DFT results

With r2SCAN+rVV10, we obtain for an iron-on-manganese substitution in Hf2MnRh [No. 123] (1 in every 8 substituted) a substitutional energy of 0.09 eV.
With DFT (LDA), we obtain for an antimony-on-selenium substitution in Rb2Cd2OSe2 [No. 12] (1 in every 8 substituted) (remark: doubtful: it includes the strain energy of another functional's geometry) a substitutional energy of 2.26 eV.
With r2SCAN+rVV10, we obtain for a copper-on-silver substitution in AgAsO3 [No. 148] (1 in every 8 substituted) a substitutional energy of 0.20 eV.
With DFT (r2SCAN), we obtain for a gallium-on-tantalum substitution in α-ditantalum carbide [No. 164] (1 in every 18 substituted) a substitutional energy of 2.83 eV.
Calculations on Rb substituting for K (site 2 of 2) in K2PbHgCl6 [R3] (1 in 6) with r2SCAN+rVV10 (remark: doubtful: it includes the strain energy of another functional's geometry) yield a substitutional energy of -0.09 eV.
Calculations on a zinc-on-aluminum substitution in Ir3RhAl4 [No. 139] (1 in every 16 substituted) with DFT (r2SCAN) yield a substitutional energy of 0.92 eV.
Calculations on Zn substituting for Ni in Ti4NiCu [P4/mmm] (1 in 4) with DFT (LDA) (remark: doubtful: it includes the strain energy of another functional's geometry) yield a substitutional energy of 0.63 eV.
Calculations on a manganese-on-lead substitution in lead(IV) oxide [No. 62] (1 in every 8 substituted) with DFT (r2SCAN) yield a substitutional energy of -2.29 eV.
With DFT (PBEsol), we obtain for Sn substituting for Ga in GaAl2AsSb2 [I-4m2] (1 in 5) a substitutional energy of 1.06 eV.
With MS-PBEl, we obtain for an antimony-on-bismuth substitution (next to 3 Al and 1 Ga) in ordered Ga0.5Al0.5Bi [No. 160] (1 in every 14 substituted) (remark: doubtful: it includes the strain energy of another functional's geometry) a substitutional energy of -0.45 eV.
With AM05, we obtain for a niobium-on-titanium substitution in TiPtSi [No. 62] (1 in every 8 substituted) (remark: doubtful: it includes the strain energy of another functional's geometry) a substitutional energy of 0.56 eV.
With DFT (PBEsol), we obtain for Cl substituting for Te (next to 1 Pt and 2 V) in a sheet of PtV2Te6 (1 in 18) a substitutional energy of -0.76 eV.
Calculations on a copper-on-zinc substitution in Cd2ZnSSe2 [No. 36] (1 in every 6 substituted) with r2SCAN+D3(BJ) (remark: doubtful: it includes the strain energy of another functional's geometry) yield a substitutional energy of 1.96 eV.
With DFT (PBEsol), we obtain for a nitrogen-on-oxygen substitution (site 1 of 6) in La3LuO6 [No. 6] (1 in every 18 substituted) (remark: doubtful: it relaxed to a cell whose proportions differ from the given one's by over 8%) a substitutional energy of 5.45 eV.
With MS-B86bl, we obtain for an iridium-on-ruthenium substitution (site 2 of 2) in NbRu3 [No. 139] (1 in every 24 substituted) (remark: doubtful: it includes the strain energy of another functional's geometry) a substitutional energy of -0.82 eV.
Calculations on a germanium-on-platinum substitution in 1T-platinum ditelluride (1 in every 9 substituted) with DFT (PBEsol) yield a substitutional energy of 1.06 eV.